Simulation summary

monoclinic Mg<sub>2</sub>CdTe<sub>3</sub> (Cc), at 300 K / r2SCAN+rVV10 / ω at 50% κ<sub>ph</sub> accumulation 22 cm⁻¹ / ω at 90% κ<sub>ph</sub> accumulation 63 cm⁻¹